SiO2-covered Si(001) strained by 1.5% in biaxial compression, Si dangling bond (backed by three Si, a centre of the Pb family) (charge -1; 0.7 Å into the Si from the interface; nearest its centre are Si at 0.0 Å, Si at 2.3 Å and Si at 2.3 Å) in a stack; PBEsol on HSE06 geometries (remark: atoms' shifts narrowly missed their lab check; one small model of the interface); change in Si 2p binding energy on introducing the defect (initial-state model, single atom, higher in value of 2 kinds of site 4.1 Å from the defect centre) -0.28 eV; Si 2p ΔBE due to the defect (initial state, single atom, r = 4.2 Å from the defect centre) -0.29 eV